crystal; space group; case; method; remark; result
wurtzite GaN with Sc on 50% of the cation sites, with the dopants filling adjacent basal planes in turn; -; stress-free, Ga24Sc24N48 cell, single domain; hybrid DFT (HSE06); the same calculation in r2SCAN+rVV10 missed its lab check; "piezoelectric constant d33 7.9 pm/V; piezoelectric constant d31 -3.3 pm/V; piezoelectric constant d15 -4.6 pm/V; piezoelectric constant d33,f of a clamped film (along c) 4.76 pm/V"
reaction ScCpCl* → ScCl* + (Cp)* on Sc/Si-terminated ScSi(010) (axes c < a < b); -; -; RPBE//rev-vdW-DF2; "the program warned about an electronic state; a much lower path may exist"; activation barrier from the adsorbed reactant 1.52 eV
molybdenum; Im-3m, No. 229; C–C interstitial–interstitial complex, 108-site cell, d(C–C) = 3.67 Å, 1 host neighbor in common, CN(C–Mo) = 6 for each; RPBE on rescaled r²SCAN geometries; "not checked against measurements; the interaction reaches far, so further shells and periodic images may matter"; binding energy (positive if they attract) 0.278 eV
reaction Ta(HN(CH3)2)(N(CH3)2)(NH2)* → Ta(N(CH3)2)(NH2)* + HN(CH3)2* on N-terminated ε-TaN(10-11); -; -; RPBE//rev-vdW-DF2; this method puts whole depositions too far uphill; reaction energy (each species adsorbed separately) -0.75 eV
near-interface V_O, monoclinic HfO2(001) on amorphous SiO2; -; 0.6 Å into the amorphous SiO2 from interface 1, total charge 0, reaction: the O vacancy + H2 → 2 H on its cations; r²SCAN + transition-state theory with a kT/h prefactor; "one path at one site in one model; a lower spin state wasn't relaxed; not checked against measurements"; "log10 of the zero-point-corrected forward rate per second (at 125 °C) 8.3; log10 of the zero-point-corrected forward rate per second (at 400 °C) 10.4; log10 of the zero-point-corrected reverse rate per second (at 125 °C) -9.6; log10 of the zero-point-corrected reverse rate per second (at 400 °C) -0.2"
bare RuAl(110); -; "Cl atom (bonded to Al and 2 Ru of the surface; one of 2 alike) of reacted SiMe2Cl2 (split into C2H6Si (on Ru) and 2 × Cl (on Al and Ru)), coverage 1.00 per nm²"; RPBE ΔSCF on r²SCAN+rVV10 geometries; "its lab check passed, but had no case like this; other products may be lower"; core-level Cl 2p3/2 binding energy (from the Fermi level, calibrated to one measured line) 198.89 eV
CHCHC dissociation into CHC and CH on the Al-terminated (110) surface of γ-TiAl; -; -; optB88-vdW//rev-vdW-DF2; the same calculation in rev-vdW-DF2 missed its lab check; activation barrier from the adsorbed reactant 0.45 eV
low-density amorphous InGaZnO4 (5.24 g/cm³); -; "Zn atom (neighbours O at 1.91, 1.98 and 2.06 Å; nearest metal Ga at 2.83 Å; 2.35 Å from the defect) at an O vacancy holding one H (charge 0; as H on metal; the missing O was bonded to 2 In and 2 Zn; nearest metals In at 2.1 Å, Zn at 2.4 Å, In at 2.4 Å, Zn at 2.6 Å and Ga at 4.1 Å)"; HSE06 on r²SCAN geometries; "not checked against measurements; a learned potential made the glass; the isotropic part lacks core polarization; this form is never the stable one in HSE06"; "isotropic ⁶⁷Zn hyperfine coupling 70.1 MHz; principal ⁶⁷Zn hyperfine value (smallest in size) 62.8 MHz; principal ⁶⁷Zn hyperfine value (middle in size) 66.4 MHz; principal ⁶⁷Zn hyperfine value (largest in size) 81.1 MHz"
180° domain wall on the (11-20) plane in wurtzite AlN; -; a-plane (armchair) inversion domain boundary, -1% basal-plane biaxial strain; r²SCAN+rVV10; "not checked against measurements; small changes of the gap are unreliable"; "calculated band gap (of a single domain, on the supercell's k-mesh) 5.11 eV; calculated band gap (with the walls, on the supercell's k-mesh) 4.97 eV; valence band edge relative to a single domain's 0.12 eV; conduction band edge relative to a single domain's -0.02 eV"
reaction NH3* + F* → NH2* + HF* on Rh(111) precovered with 6.0 N per nm²; -; 1.01 nm² of surface per periodic cell; rev-vdW-DF2; the layer has a lower arrangement that the search missed; "N-H distance in the transition state (breaking bond) 1.73 Å; H-F distance in the transition state (forming bond) 0.98 Å; magnitude of the transition state's imaginary frequency (rigid slab) 262 cm-1; net Bader charge on the adsorbate in the transition state -0.31 e; zero-point correction to the forward barrier -0.10 eV"
bare Si(100), with buckled dimers (p(2×2)); -; "surface Si atom (bonded to 3 Si, and to N of the adsorbate; 0.4 Å below the adsorbate-free surface's top heavy atom; one of 2 alike) beside intact adsorbed N2O, coverage 0.85 per nm²"; PBEsol ΔSCF on r²SCAN+rVV10 geometries; at best metastable, as a reacted form is lower; "core-level Si 2p3/2 binding energy (from the vacuum level of the adsorbate-free surface, calibrated to one measured line) 104.57 eV; core-level Si 2p3/2 binding-energy shift (relative to the substrate's own line) 0.23 eV"
polar orthorhombic (Pca21) Hf0.5Zr0.5O2 with Ti on 6.25% of the cation sites; -; (001) film at -2% biaxial strain, one quasi-random Hf15Zr15Ti2O64 cell, uniform polarization reversal with the polar and spacer layers swapping roles; HSE06 on r²SCAN+rVV10 geometries; -; calculated band gap (at the transition state) 4.77 eV
amorphous Ga-Zn oxide (Ga:Zn = 5:1); -; "O atom (bonded to 2 Ga and 1 Zn; 2.37 Å from the defect) at an O vacancy holding one H (charge -1; as H on metal; the missing O was bonded to 3 Ga; nearest metals Ga at 1.3 Å, Ga at 2.0 Å, Ga at 2.4 Å, Ga at 3.0 Å and Ga at 3.5 Å)"; HSE06 on r²SCAN geometries; "such values missed their lab check; a learned potential made the glass; metals trap two of the electrons, and in HSE06 such forms are almost never as stable as charge +1"; quadrupole coupling C_Q of ¹⁷O 4.73 MHz
clean Ru(0001); -; "reaction Ru(EtCp)(dmpd) → C14H19Ru* + H* (by C-H scission; Ru(EtCp)(dmpd) = (2,4-dimethylpentadienyl)(ethylcyclopentadienyl)ruthenium) at a full inhibitor layer of trimethoxy(propyl)silane (bound by Si(nPr)(OMe)3 → SiC6H15O3* + ½ H2; 1.9 per nm²), lateral cell area 1.57 nm², under 10 Pa of gas"; transition-state theory on optB88-vdW//r²SCAN+rVV10; "not checked against measurements; an unconfirmed saddle; with estimated vibrations"; "Arrhenius activation energy of the reaction from the adsorbed state (250 °C) 1.77 eV; log10 of the rate constant of the reaction from the adsorbed state in s⁻¹ (250 °C) -3.0; log10 of the reaction probability per collision (250 °C) -14.2"
gas-phase reaction CrO3 → CrO2 + O; -; -; CCSD(T)//PBE0-D3(BJ); "not checked against measurements; a large T1 diagnostic"; bond dissociation enthalpy at 298 K 439.2 kJ/mol
gas-phase dissociative electron attachment e⁻ + ZnMe2 → ZnMe + CH3⁻; -; -; CCSD(T)//ωB97X-D3(BJ); not checked against measurements; thermochemical threshold energy at 0 K 3.18 eV
CoSi2(111) (bare, Si-Co-Si termination); -; "Ta atom (in C8H24N4Ta; bonded to 4 N, and to Co and Si of the surface) of reacted Ta(NMe2)5 (split into C8H24N4Ta (on Co and Si) and C2H6N (on Si)), surface coverage 0.91 nm⁻²"; RPBE ΔSCF on r²SCAN+rVV10 geometries; "its lab check passed, but had no case like this; its calibration, in a metal, may not carry over; other products may be lower; less sure for a transition metal in a compound"; core-level Ta 4f7/2 binding energy (from the Fermi level, calibrated to one measured line) 23.97 eV
nickel monoaluminide; Pm-3m, No. 221; surface step with line direction [1-11] on the (110) plane, Al atom coordinated by 12 atoms within 2.98 Å, non-reconstructed (6 5 -1) vicinal with single-height steps separating terraces of width 12.9 Å; DFT (PBEsol); -; "outward displacement from the bulk site (normal to the vicinal surface) 0.19 Å; mean change in its bond lengths from the bulk 1.4 %"
In-Ga-Zn oxide (amorphous, 5:1:3 metal atomic ratio); -; Ga atom (bonded to 4 O at 1.81 to 1.85 Å), melt-quench model no. 1, without defects; DFT (r2SCAN); "such values missed their lab check; a learned potential made the glass"; "quadrupole coupling C_Q of ⁷¹Ga -12.9 MHz; field-gradient asymmetry η 0.26"
gas-phase dissociation SnMe3(iPr) → SnMe3 + iPr; -; -; PBE0-D3(BJ)//ωB97X-D3(BJ); not checked against measurements; bond dissociation energy at 0 K 2.51 eV
trimolybdenum silicide; Pm-3n, No. 223; 0.2 at% Si above stoichiometry; PBEsol + dilute-defect thermodynamics; the same calculation in r2SCAN missed its lab check on diffusion in compounds; "effective activation energy at 300 °C of diffusion by the Mo vacancy, formation plus migration 3.02 eV; effective activation energy at 300 °C of diffusion by the Si vacancy, formation plus migration 8.85 eV; effective activation energy at 300 °C of diffusion by the Mo antisite-vacancy pair, formation plus migration 11.92 eV; effective activation energy at 300 °C of diffusion by the Si antisite-vacancy pair, formation plus migration 3.19 eV; effective activation energy at 300 °C of diffusion by the divacancy, formation plus migration 7.99 eV; effective activation energy at 300 °C of diffusion by the Mo interstitial, formation plus migration 8.75 eV"
C14 MoBe2; -; r²SCAN geometry; r²SCAN with spin–orbit coupling; -; "ballistic conductance per area (across the (0001) plane) 0.570 ×10¹⁵ S/m²; ballistic conductance per area (across the (10-10) plane) 0.415 ×10¹⁵ S/m²; ballistic conductance per area (across the (11-20) plane) 0.424 ×10¹⁵ S/m²; ballistic conductance per area (across the (10-11) plane) 0.453 ×10¹⁵ S/m²"
an isolated pair of neutral Mn and Tl atoms; -; lowest electronic state found, head-on collision, by centre-of-mass energy; scalar-relativistic MP2; not checked against measurements; distance of closest approach (at 300 eV) 0.888 Å
gas-phase ion-pair dissociation e⁻ + SFBr → SBr⁺ + F⁻ + e⁻; -; -; CCSD(T)//ωB97X-D3(BJ); not checked against measurements; thermochemical threshold energy at 0 K 9.43 eV
Langmuir–Hinshelwood step Al(C2H5)(a) + H(a) → Al(a) + C2H6(a) on the Al-terminated (110) face of Al3Ta; -; -; harmonic transition-state theory on RPBE//rev-vdW-DF2; -; log10 of the backward rate constant in s⁻¹ (300 °C, per site at unit coverages) -6.1
interstitial H in non-crystalline In-Ga oxide of metal ratio In:Ga = 1:1; -; structure 7, 180 atoms per cell, E_F = E_C, μ = ½E(H2); hybrid DFT (HSE06); "a learned potential made the glass; not checked against measurements"; "formation energy at the most stable site (charge +1) -1.36 eV; formation energy at the most stable site (charge -1, counting only the hydride at -1) 0.87 eV"
amorphous Si3N4 with 4.3 NH2 and 4.3 NH per nm²; -; "(cyclopentadienyl)tris(dimethylamido)hafnium adsorbed on a full inhibitor layer of benzotriazole (bound by benzotriazole + NH2* → C6H4N3* + NH3; 3.4 per nm²), 1.16 nm² cell"; transition-state theory on r²SCAN+rVV10; "not checked against measurements; one patch of a glass that a learned potential made; the slab has a lower form; with estimated vibrations"; "Arrhenius activation energy of molecular desorption (250 °C) 0.63 eV; log10 of the prefactor of molecular desorption in s⁻¹ (250 °C) 19.1; log10 of the rate constant of molecular desorption in s⁻¹ (150 °C) 11.5; log10 of the rate constant of molecular desorption in s⁻¹ (250 °C) 13.0"
gas-phase dissociative ionization e⁻ + IrCp(C2H4)(CO) → IrCp(CO)⁺ + C2H4 + 2 e⁻; -; -; ωB97M-V//ωB97X-D3(BJ); not checked against measurements; thermochemical threshold energy at 0 K 9.46 eV
orthorhombic Hf0.5Zr0.5O2(100) on amorphous SiO2; -; "Hf atom (bonded to 7 O at 2.06 to 2.46 Å; 2.0 Å from the defect's centre; 1.4 Å into the orthorhombic Hf0.5Zr0.5O2 from the interface) at an O vacancy (charge +2; 0.3 Å into the orthorhombic Hf0.5Zr0.5O2 from the interface) in a stack"; HSE06 ΔSCF; "atoms' shifts narrowly missed their lab check; one small model of the interface; the alloy is an ordered stand-in; includes a wider rearrangement of the stack; atoms move off their sites; the defect has rebonded away from its first site; the frozen core made Hf's shifts 21% too large in test molecules"; core-level Hf 4f binding-energy shift (relative to the same atom without the defect) 0.71 eV
solid Co(C8H7F3NO2)2 (C8H7F3NO2 has SMILES Cc1nc(C=C([O-])C(F)(F)F)oc1C); -; P21/c molecular crystal with 4 formula units in the primitive unit cell; rev-vdW-DF2; -; "mean Co-O bond length 1.934 Å; mean Co-N bond length 1.948 Å; shortest intermolecular F-H contact 2.38 Å; shortest intermolecular F-F contact 2.65 Å; shortest intermolecular O-H contact 2.49 Å; shortest intermolecular Co-C contact 3.57 Å"
amorphous In-Ga-Zn oxide (In:Ga:Zn = 1:4:1); -; O atom (bonded to 1 In and 2 Ga at 1.85 to 2.08 Å) (the lower in coupling of 2 such), defect-free, quenched sample 2; HSE06 on r²SCAN geometries; "such values missed their lab check; a learned potential made the glass"; quadrupole coupling C_Q of ¹⁷O 6.07 MHz
Co(CO)4 on the Al/Co-terminated (110) surface of CoAl; -; -; rev-vdW-DF2; "this method missed its lab check; some starts fell apart, so it may be short-lived"; "adsorption energy (negative if bound) -3.90 eV; formation energy (against Co(s), CH4(g), H2O(g) and H2(g)) 4.74 eV"